DFT results

## rocksalt CrSe
DFT-r2SCAN results
magnetic moment per atom: 0.00 μB/atom

## LiCoBr2Cl (space group P-1)
r²SCAN+U results
magnetic moment per atom: 0.00 μB/atom